Simulation summary

Formula, Symmetry, Case, Theory, Remark, Result
HoSiTc, Pnma, (101) surface, "PET-MAD, on structures that it relaxed and DFT didn't", "on (101), with the saddle 0.61 eV below the gas", activation energy for dissociative chemisorption of N₂(g) (ML potential energies and geometries) 0.00 eV
NdTe2Se, Cmcm, -, rev-vdW-DF2, 4f moments left out, net spin moment 0.00 μ_B/atom